r2SCAN+rVV10//rev-vdW-DF2 run on the reaction CH3OH* → CH3O* + H* on Ru(10-15) precovered with 1.8 (EtCp) per nm², 1.69 nm² cell (remark: the same calculation in rev-vdW-DF2 missed its lab check on clean surfaces' barriers; any barrier to entering the layer is left out) finished: energy of the transition state relative to the gas-phase reactant = -0.41 eV
r2SCAN+rVV10//rev-vdW-DF2 run on Cl elimination from Mo((CH3)3CN)2Cl2* to Mo((CH3)3CN)2Cl* + Cl* on the Al-covered (14.3 per nm²) (110) face of molybdenum, surface cell area 1.75 nm² (remark: the same calculation in rev-vdW-DF2 missed its lab check on clean surfaces' barriers) finished: energy of the transition state relative to the gas-phase reactant = -2.92 eV
rev-vdW-DF2 run on reaction RhCp(CO)2* → Rh(CO)2* + (Cp)* on Rh(100) (remark: this method missed its lab check) finished: energy of the transition state relative to the gas-phase reactant = -3.85 eV
r2SCAN+rVV10//rev-vdW-DF2 run on reaction IrCp(CO)2* → Ir(cyclo[CCHCHCHCH])(CO)2* + H* on Ir(111) precovered with 5.0 O per nm², surface cell area 1.61 nm² (remark: the same calculation in rev-vdW-DF2 missed its lab check on clean surfaces' barriers) finished: energy of the transition state relative to the gas-phase reactant = -2.95 eV, energy of the transition state less that on the clean surface, both relative to the gas = 0.51 eV